Computed values

Ta₂Nb₂FePt in Cmme, periodic 1/1 multilayer; SevenNet-0 (machine-learned potential); atomic volume 16.8 Å^3/atom
Hf₄Co₂NiPt in Pm, periodic 1/1 multilayer; MACE-MPA-0 (machine-learned potential); atomic volume 16.8 Å^3/atom
Lu₂TaNbO₈ in C2, periodic 1/1 multilayer; PBEsol; atomic volume 11.7 Å^3/atom
Ca6SiGeO2 in P4/mmm, 1 + 1 superlattice; r2SCAN+D3(BJ)-ATM; atomic volume 20.5 Å^3/atom
HfTiCr₄ in F-43m, periodic 1/1 multilayer; PET-OMat-S (machine-learned potential); atomic volume 14.1 Å^3/atom
In₃AsSb₂ in F222; r2SCAN; atomic volume 26.0 Å^3/atom
MoWIrCo in P4/mmm, periodic 2/2 multilayer; PBEsol; atomic volume 13.7 Å^3/atom
Ti₄GeB₂P in P-6m2; PET-OMat-S (machine-learned potential); atomic volume 14.0 Å^3/atom